Computed values

| Crystal | Symmetry | Functional | Remark | Result |
|---|---|---|---|---|
| tetragonal Zr₂Ti₂VN₅ | I4mm, tetragonal | r²SCAN | - | E_form -1.71 eV atom⁻¹ |
| orthorhombic Cs₄H₃Br | Pmmm, orthorhombic | LDA | doubtful | orientationally averaged effective hole mass (harmonic average) 0.696 m₀ |